RuTi (Pm-3m), Os on Ti's site, rich limits set by the pure elements or spontaneous vacancies, ignoring other compounds by RPBE on r2SCAN geometries (remark: not checked against measurements; may not be converged with the cell's size) => solution energy of Os under Ru-rich conditions, relative to bulk Os 1.34 eV, solution energy of Os under Ti-rich conditions, relative to bulk Os 2.82 eV
IrAl (Pm-3m), Os_Al center by PBEsol on r2SCAN geometries (remark: not checked against measurements) => Os impurity formation energy, referenced to bulk Os and bulk Al 4.79 eV
HfAl2O5 in non-crystalline form, one triplet O2 molecule, most stable site in a single supercell, center 2.19 Å from the nearest unperturbed host atom, shortest guest–host distance d(O–O) = 2.51 Å by PBE0-D3(BJ) on r2SCAN+rVV10 geometries (remark: not checked against measurements; a learned potential made the glass; the search can miss sites where the gas takes an electron or reacts) => E_sol (vs. free gas, < 0 if bound) 0.81 eV
added Ni atom in a-SrTiO3, q = 0, ensemble mean over amorphous models, lowest-energy site in each by DFT-r2SCAN (remark: not checked against measurements; a learned potential made the glass) => solution energy relative to bulk Ni 1.59 eV, solution energy (atomic Ni reference) -3.00 eV
an extra Ni atom in amorphous ZrO2, charge +1, Fermi level at mid-gap, mean over cells' lowest sites by DFT-r2SCAN (remark: not checked against measurements; a learned potential made the glass) => solution energy relative to bulk Ni 0.37 eV, solution energy (atomic Ni reference) -4.22 eV
added Ge atom in a-Zr41Si11N48, relaxed from the largest voids, site-averaged by PBEsol on r2SCAN geometries (remark: not checked against measurements; a learned potential made the glass; an estimate, as the glass settled further at some sites) => solution energy relative to bulk Ge -0.01 eV
hafnium monocarbide (Fm-3m), Li_i center by PBEsol on r2SCAN geometries (remark: not checked against measurements) => solution energy of Li relative to bulk Li 3.64 eV
tantalum monocarbide (Fm-3m), Y_Ta center, chemical potentials bounded by the elemental phases or spontaneous vacancy formation, competing compounds not considered by RPBE on r2SCAN geometries (remark: not checked against measurements) => solution energy of Y under Ta-rich conditions, relative to bulk Y -0.27 eV, solution energy of Y under C-rich conditions, relative to bulk Y -0.69 eV
Al (Fm-3m), Na on Al's site by DFT-r2SCAN (remark: not checked against measurements) => solution energy of Na relative to bulk Na 1.11 eV
added Ag atom in a-InGaZnO4, +2 charge state, Fermi level at the middle of the gap, averaged over supercells using the most stable site in each by DFT-r2SCAN (remark: not checked against measurements; a learned potential made the glass) => solution energy relative to bulk Ag 0.55 eV, solution energy (atomic Ag reference) -2.32 eV
niobium disilicide (P6_222), Ga_Nb center by RPBE on r2SCAN geometries (remark: not checked against measurements) => Ga impurity formation energy, referenced to bulk Ga and bulk Nb 4.08 eV
Ti2AlC (P6_3/mmc), Ti-site vanadium by DFT-r2SCAN (remark: not checked against measurements) => V impurity formation energy, referenced to bulk V and bulk Ti 0.44 eV
gold (Fm-3m), B–vacancy complex, vacancy creation plus B insertion beside 5 Au, B2H6 dissociating to supply B and give off H2 by r2SCAN+rVV10 on rescaled r2SCAN geometries (remark: not checked against measurements) => heat of solution without zero-point correction 2.33 eV, solution energy including r2SCAN zero-point energy 1.98 eV
rhodium monosilicide (Pnma), Ni_Rh center, chemical potentials bounded by the elemental phases or spontaneous vacancy formation, competing compounds not considered by RPBE on r2SCAN geometries (remark: not checked against measurements) => solution energy of Ni under Rh-rich conditions, relative to bulk Ni 0.70 eV, solution energy of Ni under Si-rich conditions, relative to bulk Ni -0.88 eV
nickel monoaluminide (Pm-3m), iodine trapped by the nickel vacancy, 8 Al and 6 Ni around I, counting Ni vacancy formation relative to pure Ni, I supplied by HI with loss of H2 by r2SCAN+rVV10 on rescaled r2SCAN geometries (remark: not checked against measurements) => heat of solution without zero-point correction 6.69 eV, solution energy including r2SCAN zero-point energy 6.71 eV
an extra Co atom in amorphous MgSiO3, charge +3, Fermi level at mid-gap, mean over cells' lowest sites by DD-PBE0 on r2SCAN geometries (remark: not checked against measurements; a learned potential made the glass) => solution energy (atomic Co reference) -0.98 eV
scandium trialuminide (Pm-3m), Br_i center, most stable, Br replaces an Al atom and kicks it out, 9 Al and 4 Sc around Br, host Al displaced off lattice sites, μ_Br from HBr decomposing to give off H2 by r2SCAN+rVV10 on rescaled r2SCAN geometries (remark: not checked against measurements) => heat of solution without zero-point correction 4.63 eV, solution energy including r2SCAN zero-point energy 4.62 eV
molybdenum monophosphide (P-6m2), Au_i center by DFT-r2SCAN (remark: not checked against measurements; it pushes an atom of P off its site) => solution energy of Au relative to bulk Au 7.34 eV
HfB2 (P6/mmm), Nb on Hf's site by PBEsol on r2SCAN geometries (remark: not checked against measurements; may not be converged with the cell's size) => Nb impurity formation energy, referenced to bulk Nb and bulk Hf 0.83 eV
titanium silicocarbide (P6_3/mmc), Bi_Si center by DFT-r2SCAN (remark: not checked against measurements) => Bi impurity formation energy, referenced to bulk Bi and bulk Si 1.25 eV
added Y atom in a-Zr41Si11N48, relaxed from the largest voids, site-averaged by RPBE on r2SCAN geometries (remark: not checked against measurements; a learned potential made the glass; an estimate, as the glass settled further at some sites) => solution energy relative to bulk Y -0.79 eV
an extra Ir atom in amorphous Zr2Al2O7, charge +1, Fermi level at mid-gap, mean over cells' lowest sites by DFT-r2SCAN (remark: not checked against measurements; a learned potential made the glass) => solution energy relative to bulk Ir 2.93 eV, solution energy (atomic Ir reference) -4.17 eV
GeO2 in non-crystalline form, one triplet O2 molecule, most stable site in a single supercell, center 3.15 Å from the nearest unperturbed host atom, shortest guest–host distance d(O–O) = 3.05 Å by rev-vdW-DF2 on r2SCAN+rVV10 geometries (remark: not checked against measurements; a learned potential made the glass; the search can miss sites where the gas takes an electron or reacts) => E_sol (vs. free gas, < 0 if bound) -0.27 eV
OsAl (Pm-3m), W_Al center, chemical potentials bounded by the elemental phases or spontaneous vacancy formation, competing compounds not considered by optB86b-vdW on r2SCAN geometries (remark: not checked against measurements) => solution energy of W under Os-rich conditions, relative to bulk W -0.54 eV, solution energy of W under Al-rich conditions, relative to bulk W 0.20 eV
Ru2Al3 (I4/mmm), Br_i center, lowest-energy site, Br coordinated by 2 Al and 4 Ru, host Al atoms pushed off their lattice sites, referenced to Br2 gas by DFT-r2SCAN (remark: not checked against measurements; the small cell strains the interstitial, raising its energy) => heat of solution without zero-point correction 6.27 eV, heat of solution with zero-point correction 6.31 eV
tungsten semicarbide (P-31m), oxygen trapped by the tungsten vacancy, O adjacent to 3 W and 1 C, including the cost of creating the W vacancy, relative to gas-phase O2 and pure tungsten by RPBE on rescaled r2SCAN geometries (remark: not checked against measurements) => heat of solution without zero-point correction 0.14 eV, solution energy including r2SCAN zero-point energy 0.18 eV
trimolybdenum silicide (Pm-3n), Ag_Mo center by RPBE on r2SCAN geometries (remark: not checked against measurements) => Ag impurity formation energy, referenced to bulk Ag and bulk Mo 3.01 eV
GeSe2 in non-crystalline form, one N2 molecule, most favorable site in one cell, center to nearest glass atom 3.3 Å before insertion, shortest contact after insertion 3.42 Å for N–Se by rev-vdW-DF2 on r2SCAN+rVV10 geometries (remark: not checked against measurements; a learned potential made the glass) => E_sol (vs. free gas, < 0 if bound) -0.19 eV
titanium disilicide (Cmcm), Sn_Si center, lowest-energy inequivalent site by DFT-r2SCAN (remark: not checked against measurements) => Sn impurity formation energy, referenced to bulk Sn and bulk Si 1.28 eV
dipalladium silicide (P-62m), chlorine trapped by the palladium vacancy, of the inequivalent Pd sites the lowest, Cl surrounded by 6 Pd and 5 Si, displaced host Si, vacancy formation counted, Cl obtained from HCl with evolution of H2, pure palladium as reference for the removed Pd by PBEsol on rescaled r2SCAN geometries (remark: not checked against measurements) => heat of solution without zero-point correction 3.67 eV, solution energy including r2SCAN zero-point energy 3.66 eV
nickel disilicide (Fm-3m), Al_Si center, chemical potentials bounded by the elemental phases or spontaneous vacancy formation, competing compounds not considered by PBEsol on r2SCAN geometries (remark: not checked against measurements) => solution energy of Al under Ni-rich conditions, relative to bulk Al -1.29 eV, solution energy of Al under Si-rich conditions, relative to bulk Al -0.62 eV
niobium trialuminide (I4/mmm), Y_Al center, most favorable crystallographically distinct site, rich conditions limited only by the pure elements or spontaneous vacancies, no other intermetallics or compounds included by RPBE on r2SCAN geometries (remark: not checked against measurements) => solution energy of Y under Nb-rich conditions, relative to bulk Y 1.17 eV, solution energy of Y under Al-rich conditions, relative to bulk Y 1.73 eV